Computed values

compound & symmetry & functional & result \\
\hline
Sc$_{2}$Zn$_{2}$Al & P4/mbm, no. 127 & PET-OMAD-S (machine-learned potential) & VRH shear modulus G 46.28 GPa; polycrystalline Young's modulus (Hill) 116.4 GPa; C11 138.6 GPa; C12 36.15 GPa; C13 65.89 GPa; C33 105.4 GPa \\
Ga$_{2}$SSe$_{2}$ & Cm, no. 8 & PET-OMat-S+D3(BJ) (machine-learned potential) & VRH shear modulus G 24.65 GPa; polycrystalline Young's modulus (Hill) 60.15 GPa; ν (Hill average) 0.220; aggregate compressional wave velocity V$_{P}$ 3.839 km s⁻¹; v$_{t}$ (polycrystal) 2.300 km s⁻¹; Debye temperature from elastic constants 264.6 K \\
CdZn$_{4}$Se$_{4}$Te & Imm2, no. 44 & GGA-PBEsol & VRH shear modulus G 23.84 GPa; polycrystalline Young's modulus (Hill) 63.03 GPa; ν (Hill average) 0.322; aggregate compressional wave velocity V$_{P}$ 4.044 km s⁻¹; v$_{t}$ (polycrystal) 2.074 km s⁻¹ \\
IrCo$_{2}$Pt & P4/nmm, no. 129 & MACE-MPA-0 (machine-learned potential) & VRH shear modulus G 120.7 GPa; polycrystalline Young's modulus (Hill) 313.2 GPa; C11 366.5 GPa; C12 202.6 GPa; C13 201.9 GPa; C33 371.8 GPa \\
Sr$_{3}$CaGe$_{2}$O$_{8}$ & Amm2, no. 38 & rigid-ion Morse (force field) & VRH shear modulus G 64.74 GPa; polycrystalline Young's modulus (Hill) 167.7 GPa; Γ-point frequency of the computational cell's topmost phonon branch 895.0 1/cm; mixing energy relative to Ca$_{2}$GeO$_{4}$ and Sr$_{2}$GeO$_{4}$ in the I4/mmm structure 10.62 meV atom⁻¹; ν (Hill average) 0.295; aggregate compressional wave velocity V$_{P}$ 6.455 km s⁻¹ \\
K$_{6}$Na$_{6}$BiSb$_{3}$ & Cm, no. 8 & PET-OMat-S (machine-learned potential) & VRH shear modulus G 7.78 GPa; polycrystalline Young's modulus (Hill) 19.68 GPa; Γ-point frequency of the computational cell's topmost phonon branch 166.6 1/cm; mixing energy relative to K$_{3}$Na$_{3}$Bi$_{2}$ and K$_{3}$Na$_{3}$Sb$_{2}$ in the P3m1 structure -0.199 meV atom⁻¹; ν (Hill average) 0.264; aggregate compressional wave velocity V$_{P}$ 3.029 km s⁻¹ \\
Y$_{6}$As$_{4}$PBi & C2/m, no. 12 & PET-OMAD-S (machine-learned potential) & VRH shear modulus G 46.29 GPa; polycrystalline Young's modulus (Hill) 115.3 GPa; Γ-point frequency of the computational cell's topmost phonon branch 296.5 1/cm; mixing energy relative to Y$_{6}$As$_{5}$Bi and Y$_{6}$P$_{5}$Bi in the C2/m structure -1.097 meV atom⁻¹; ν (Hill average) 0.245; aggregate compressional wave velocity V$_{P}$ 4.754 km s⁻¹ \\
Sr$_{2}$Cu$_{2}$HfSe$_{5}$ & C2/m, no. 12 & PET-OMat-S (machine-learned potential) & VRH shear modulus G 23.99 GPa; polycrystalline Young's modulus (Hill) 61.39 GPa; ν (Hill average) 0.279; aggregate compressional wave velocity V$_{P}$ 3.569 km s⁻¹; v$_{t}$ (polycrystal) 1.975 km s⁻¹; Debye temperature from elastic constants 228.2 K \\